First-principles data

1. BaSr3Zn3F14 in P31m: DFT (PBEsol) energy of mixing from Sr4Zn3F14 and Ba4Zn3F14 in the P-62m structure 12.17 meV/atom
2. Ba2Sr2Zn3F14 in No. 143: MS-B86bl (remark: doubtful: it includes the strain energy of another functional's geometry) energy of mixing from Sr4Zn3F14 and Ba4Zn3F14 in the P-62m structure 2.733 meV/atom